Simulation summary

RhPd<sub>3</sub>Sn<sub>4</sub> (No. 6) / DFT-r2SCAN / Drude plasma frequency 4.37 eV / rms electron group velocity at E<sub>F</sub> 7.39 ×10⁵ m/s / product of resistivity and mean free path 19.9 ×10⁻¹⁶ Ω m² / lowest free-carrier plasma energy 3.46 eV / max. plasma freq. 5.00 eV / ρ × λ (best axis) 16.4 ×10⁻¹⁶ Ω m²
Sn<sub>4</sub>BiSb (No. 47) / r2SCAN+rVV10 / Drude plasma frequency 8.99 eV / rms electron group velocity at E<sub>F</sub> 13.3 ×10⁵ m/s / product of resistivity and mean free path 8.45 ×10⁻¹⁶ Ω m² / lowest free-carrier plasma energy 8.75 eV / max. plasma freq. 9.14 eV / ρ × λ (best axis) 8.18 ×10⁻¹⁶ Ω m²
LaPd<sub>2</sub>In (No. 194) / DFT-r2SCAN / Drude plasma frequency 4.76 eV / rms electron group velocity at E<sub>F</sub> 6.24 ×10⁵ m/s / product of resistivity and mean free path 14.2 ×10⁻¹⁶ Ω m² / lowest free-carrier plasma energy 3.56 eV / max. plasma freq. 5.26 eV / ρ × λ (best axis) 11.9 ×10⁻¹⁶ Ω m²
Sr<sub>6</sub>In<sub>3</sub>Al (No. 11) / DFT-r2SCAN / Drude plasma frequency 0.81 eV / rms electron group velocity at E<sub>F</sub> 2.00 ×10⁵ m/s / product of resistivity and mean free path 177 ×10⁻¹⁶ Ω m² / lowest free-carrier plasma energy 0.69 eV / max. plasma freq. 0.87 eV / ρ × λ (best axis) 146 ×10⁻¹⁶ Ω m²
SrCaZn<sub>4</sub> (No. 216) / DFT-r2SCAN / Drude plasma frequency 5.53 eV / rms electron group velocity at E<sub>F</sub> 6.64 ×10⁵ m/s / product of resistivity and mean free path 11.5 ×10⁻¹⁶ Ω m²
VWNiIr (Pmmm) / DFT-r2SCAN / Drude plasma frequency 5.60 eV / rms electron group velocity at E<sub>F</sub> 5.41 ×10⁵ m/s / product of resistivity and mean free path 9.17 ×10⁻¹⁶ Ω m² / lowest free-carrier plasma energy 5.45 eV / max. plasma freq. 5.80 eV / ρ × λ (best axis) 8.46 ×10⁻¹⁶ Ω m²
TiPt<sub>6</sub>In (No. 123) / DFT-r2SCAN / Drude plasma frequency 3.38 eV / rms electron group velocity at E<sub>F</sub> 3.60 ×10⁵ m/s / product of resistivity and mean free path 17.3 ×10⁻¹⁶ Ω m² / lowest free-carrier plasma energy 3.32 eV / max. plasma freq. 3.40 eV / ρ × λ (best axis) 17.0 ×10⁻¹⁶ Ω m²
Y<sub>3</sub>GaAl<sub>2</sub> (No. 164) / DFT-r2SCAN / Drude plasma frequency 3.83 eV / rms electron group velocity at E<sub>F</sub> 6.25 ×10⁵ m/s / product of resistivity and mean free path 23.0 ×10⁻¹⁶ Ω m² / lowest free-carrier plasma energy 3.67 eV / max. plasma freq. 3.91 eV / ρ × λ (best axis) 22.7 ×10⁻¹⁶ Ω m²
La<sub>2</sub>RhPdAs<sub>2</sub>O<sub>2</sub> (No. 115) / DFT-r2SCAN / Drude plasma frequency 3.72 eV / rms electron group velocity at E<sub>F</sub> 5.01 ×10⁵ m/s / product of resistivity and mean free path 18.1 ×10⁻¹⁶ Ω m² / lowest free-carrier plasma energy 0.39 eV / max. plasma freq. 4.55 eV / ρ × λ (best axis) 12.1 ×10⁻¹⁶ Ω m²
BaAg<sub>2</sub>In (No. 166) / DFT-r2SCAN / Drude plasma frequency 4.77 eV / rms electron group velocity at E<sub>F</sub> 7.23 ×10⁵ m/s / product of resistivity and mean free path 18.3 ×10⁻¹⁶ Ω m² / lowest free-carrier plasma energy 2.21 eV / max. plasma freq. 5.63 eV / ρ × λ (best axis) 13.8 ×10⁻¹⁶ Ω m²
Sc<sub>4</sub>Rh<sub>5</sub>Cu (No. 123) / DFT-r2SCAN / Drude plasma frequency 4.17 eV / rms electron group velocity at E<sub>F</sub> 5.19 ×10⁵ m/s / product of resistivity and mean free path 16.0 ×10⁻¹⁶ Ω m² / lowest free-carrier plasma energy 3.80 eV / max. plasma freq. 4.83 eV / ρ × λ (best axis) 13.0 ×10⁻¹⁶ Ω m²
Zr<sub>5</sub>Sn<sub>3</sub>P (No. 193) / DFT-r2SCAN / Drude plasma frequency 2.60 eV / rms electron group velocity at E<sub>F</sub> 3.60 ×10⁵ m/s / product of resistivity and mean free path 27.3 ×10⁻¹⁶ Ω m² / lowest free-carrier plasma energy 2.31 eV / max. plasma freq. 3.10 eV / ρ × λ (best axis) 19.4 ×10⁻¹⁶ Ω m²
GdNiAl<sub>4</sub>Ge<sub>2</sub> (No. 166) / DFT-r2SCAN / Drude plasma frequency 3.24 eV / rms electron group velocity at E<sub>F</sub> 6.71 ×10⁵ m/s / product of resistivity and mean free path 33.2 ×10⁻¹⁶ Ω m² / lowest free-carrier plasma energy 1.96 eV / max. plasma freq. 3.72 eV / ρ × λ (best axis) 25.2 ×10⁻¹⁶ Ω m²
BaMgGa<sub>2</sub>Al (No. 119) / DFT-r2SCAN / Drude plasma frequency 4.02 eV / rms electron group velocity at E<sub>F</sub> 6.67 ×10⁵ m/s / product of resistivity and mean free path 21.4 ×10⁻¹⁶ Ω m² / lowest free-carrier plasma energy 2.97 eV / max. plasma freq. 4.45 eV / ρ × λ (best axis) 18.1 ×10⁻¹⁶ Ω m²
HfNi<sub>4</sub>Ga<sub>3</sub> (No. 123) / DFT-r2SCAN / Drude plasma frequency 5.01 eV / rms electron group velocity at E<sub>F</sub> 5.15 ×10⁵ m/s / product of resistivity and mean free path 10.4 ×10⁻¹⁶ Ω m² / lowest free-carrier plasma energy 4.92 eV / max. plasma freq. 5.18 eV / ρ × λ (best axis) 9.76 ×10⁻¹⁶ Ω m²
Sc<sub>2</sub>RhPdGa<sub>4</sub> (No. 38) / DFT-r2SCAN / Drude plasma frequency 4.50 eV / rms electron group velocity at E<sub>F</sub> 5.03 ×10⁵ m/s / product of resistivity and mean free path 13.0 ×10⁻¹⁶ Ω m² / lowest free-carrier plasma energy 3.93 eV / max. plasma freq. 5.04 eV / ρ × λ (best axis) 10.3 ×10⁻¹⁶ Ω m²
Ba<sub>2</sub>In<sub>2</sub>Bi<sub>3</sub> (No. 12) / r2SCAN+rVV10 / Drude plasma frequency 1.70 eV / rms electron group velocity at E<sub>F</sub> 4.68 ×10⁵ m/s / product of resistivity and mean free path 84.0 ×10⁻¹⁶ Ω m² / lowest free-carrier plasma energy 0.74 eV / max. plasma freq. 2.15 eV / ρ × λ (best axis) 53.5 ×10⁻¹⁶ Ω m²
MgPd4Ag3 (I4/mmm) / DFT-r2SCAN / Drude plasma frequency 5.36 eV / rms electron group velocity at E<sub>F</sub> 7.39 ×10⁵ m/s / product of resistivity and mean free path 14.4 ×10⁻¹⁶ Ω m² / lowest free-carrier plasma energy 5.33 eV / max. plasma freq. 5.40 eV / ρ × λ (best axis) 13.7 ×10⁻¹⁶ Ω m²
Sr2Ag3In6 (P-62m) / DFT-r2SCAN / Drude plasma frequency 3.48 eV / rms electron group velocity at E<sub>F</sub> 5.93 ×10⁵ m/s / product of resistivity and mean free path 26.3 ×10⁻¹⁶ Ω m² / lowest free-carrier plasma energy 2.77 eV / max. plasma freq. 4.59 eV / ρ × λ (best axis) 14.7 ×10⁻¹⁶ Ω m²
Y<sub>6</sub>Te<sub>2</sub>Se (No. 12) / r2SCAN+rVV10 / Drude plasma frequency 2.09 eV / rms electron group velocity at E<sub>F</sub> 2.98 ×10⁵ m/s / product of resistivity and mean free path 35.4 ×10⁻¹⁶ Ω m² / lowest free-carrier plasma energy 1.46 eV / max. plasma freq. 2.61 eV / ρ × λ (best axis) 22.4 ×10⁻¹⁶ Ω m²
ScZrCu6 (Pmm2) / DFT-r2SCAN / Drude plasma frequency 4.07 eV / rms electron group velocity at E<sub>F</sub> 4.41 ×10⁵ m/s / product of resistivity and mean free path 14.0 ×10⁻¹⁶ Ω m² / lowest free-carrier plasma energy 3.56 eV / max. plasma freq. 4.79 eV / ρ × λ (best axis) 10.4 ×10⁻¹⁶ Ω m²
Ni<sub>2</sub>VAl (No. 225) / DFT-r2SCAN / Drude plasma frequency 3.51 eV / rms electron group velocity at E<sub>F</sub> 2.74 ×10⁵ m/s / product of resistivity and mean free path 11.2 ×10⁻¹⁶ Ω m²
BaAuAl2Sn (I4mm) / DFT-r2SCAN / Drude plasma frequency 3.97 eV / rms electron group velocity at E<sub>F</sub> 6.69 ×10⁵ m/s / product of resistivity and mean free path 22.8 ×10⁻¹⁶ Ω m² / lowest free-carrier plasma energy 2.63 eV / max. plasma freq. 4.50 eV / ρ × λ (best axis) 18.3 ×10⁻¹⁶ Ω m²
Fe<sub>2</sub>Rh<sub>5</sub>Zn (No. 139) / DFT-r2SCAN / Drude plasma frequency 2.98 eV / rms electron group velocity at E<sub>F</sub> 2.58 ×10⁵ m/s / product of resistivity and mean free path 16.2 ×10⁻¹⁶ Ω m² / lowest free-carrier plasma energy 2.39 eV / max. plasma freq. 3.23 eV / ρ × λ (best axis) 14.1 ×10⁻¹⁶ Ω m²